1. free-standing 2H-MoS<sub>2</sub> monolayer with S at the Mo site: HSE (remark: not checked against measurements) formation energy when neutral (from α-S and bcc Mo) 7.17 eV, formation energy when neutral (Mo-rich) 8.63 eV, formation energy when neutral (S-rich) 4.24 eV
2. Ag at the Σ3 symmetric tilt boundary with (112) boundary plane and [1-10] tilt axis in fcc Cu, Γ = 1/0.63 atoms/nm²: GGA-PBEsol (remark: only its sign in r2SCAN was checked against measurements) Rice-Wang change in the work of separation per solute atom (negative if embrittling) (solute left where the cleavage finds it) -0.17 eV
3. surface reaction Ta(CH<sub>3</sub>C(CH<sub>2</sub>)CH<sub>3</sub>)(CH<sub>3</sub>)<sub>3</sub>Cl(ads) → Ta(CH<sub>3</sub>)<sub>3</sub>Cl(ads) + CH<sub>3</sub>C(CH<sub>2</sub>)CH<sub>3</sub>(ads) on Al-terminated Al<sub>3</sub>Ta(110): optB88-vdW//rev-vdW-DF2 (remark: the same calculation in rev-vdW-DF2 missed its lab check) activation barrier from the adsorbed reactant 0.29 eV
4. breaking of the Si-O bond in SiF<sub>3</sub>-OB(OH)<sub>3</sub>⁻ (a model cluster for borosilicate glass) by OH⁻ in aqueous solution, associative attack at 1 molar etchant, with 3 more water molecules included explicitly: r2SCAN-D4/SMD//B3LYP-D4 (remark: this method missed its lab check; continuum solvation is poor at so high a charge) Gibbs energy barrier at 25 °C (largest rise from the reactants or any minimum reached first) 52.9 kJ/mol, log10 of the Eyring rate per bond in s⁻¹ (25 °C, 1 mol/L of etchant) 3.5